Simulation summary

When Si_Be in tetragonal BeMgP₄Si₂ in I4̄ is calculated with r2SCAN with HSE06 band edges (remark: further charges may be stable), the 300 K emission peak width (FWHM) for capture of a VBM hole by the +1 charge state is 0.32 eV.
We ran r2SCAN with HSE06 band edges on Cl_O in cubic O₈SnTe₃ in Ia3̄ (site 48e at 0.07 0.14 0.6) and found that its 300 K emission peak width (FWHM) for capture of a VBM hole by the -1 charge state is 0.58 eV.
We ran r2SCAN+rVV10 with HSE06 band edges on Sn_Sb in monoclinic Sb₂S₃ (diantimony trisulfide) in C2/m (site 4i at 0.25 0 0.68) (remark: further charges may be stable) and found that its full width at half maximum of the emission band at 300 K for electron capture at charge 0 is 0.39 eV.
We ran DD-RSH-CAM on V_O in tetragonal ordered Ba₀.₈₇₅Sr₀.₁₂₅TiO₃ in I4mm (site 8d at 0.25 0 0.87) (remark: further charges may be stable; By its imaginary polar vibration the perfect crystal would distort at 0 K, and these numbers are for the undistorted form) and found that its 300 K emission peak width (FWHM) for capture of a VBM hole by the +1 charge state is 0.74 eV.
When P_S in β-germanium disulphide in P2₁/c (site 4e at 0.07 0.17 0.6) is calculated with r2SCAN+rVV10 with HSE06 band edges, the 300 K emission peak width (FWHM) for capture of a VBM hole by the -1 charge state is 0.34 eV.
We ran r2SCAN with HSE06 band edges on F_Se in tetragonal ordered CuGa₀.₅Al₀.₅Se₂ in I4̄2m and found that its 300 K emission peak width (FWHM) for capture of a VBM hole by the 0 charge state is 0.36 eV.
When N on O's site in Ba2Ti4O9F2 in C2/m (site 4i at 0.35 0 0.44) is calculated with r2SCAN with HSE06 band edges, the full width at half maximum of the emission band at 300 K for electron capture at charge 0 is 0.70 eV.
We ran r2SCAN with HSE06 band edges on Mn_Li in beta-trilithium tantalate in C2/c (site 8f at 0.18 0.38 0.36) and found that its full width at half maximum of the emission band at 300 K for electron capture at charge +2 is 0.85 eV.
We ran r2SCAN with HSE06 band edges on Se vacancy in Zn3BeSe4 in P-43m and found that its 300 K emission peak width (FWHM) for capture of a VBM hole by the +1 charge state is 0.58 eV.
When S on F's site in BiB2O4F in P32 is calculated with r2SCAN with HSE06 band edges, the full width at half maximum of the emission band at 300 K for electron capture at charge 0 is 0.63 eV.
We ran hybrid DFT (HSE06) on Vac_Zn in brannerite-type zinc metavanadate in C2/m and found that its full width at half maximum of the emission band at 300 K for electron capture at charge +3 is 0.80 eV.
When Dy vacancy in KDyS2 in R-3m is calculated with r2SCAN+rVV10 with HSE06 band edges (remark: further charges may be stable), the full width at half maximum of the emission band at 300 K for electron capture at charge -2 is 0.42 eV.
When V_Tb in orthorhombic CsSe₃TbZn in Cmcm is calculated with r2SCAN+rVV10 with HSE06 band edges (remark: further charges may be stable), the full width at half maximum of the emission band at 300 K for electron capture at charge -2 is 0.37 eV.
When Cl_F in orthorhombic AlF₃ (aluminium trifluoride) in Cmcm (site 16h at 0.18 0.11 0.53) is calculated with r2SCAN with HSE06 band edges, the full width at half maximum of the emission band at 300 K for electron capture at charge +1 is 1.02 eV.
We ran r2SCAN with HSE06 band edges on S_O in monoclinic KPO₃ (potassium metaphosphate) in P2₁/c (site 4e at 0.27 0.55 0.03) (remark: further charges may be stable) and found that its full width at half maximum of the emission band at 300 K for electron capture at charge +2 is 1.13 eV.
We ran r2SCAN with HSE06 band edges on V_Li in monoclinic Li₃BN₂ (lithium boronitride) in P2₁/c (site 4e at 0.25 0.51 0.12) (remark: further charges may be stable) and found that its full width at half maximum of the emission band at 300 K for electron capture at charge 0 is 0.60 eV.